Calculated properties

Formula; Symmetry; Case; Theory; Remark; Result
Mo4GaTe4Se4; F-43m, No. 216; -; PBEsol; doubtful: the smearing may have much effect on the result; magnetic moment per atom 0.1 μB/atom
Pb3CdSnS5; R3m; -; AK13; -; orientationally averaged effective hole mass (harmonic average) 0.320 mₑ
Hf4Pt7Ge6; Im-3m; at 2.5 GPa; PBEsol; -; mean atomic volume 16 Å³ per atom
C4H10N4Se2; P21/c; -; r²SCAN+D3(BJ)-ATM; -; ΔEf -0.1 eV/atom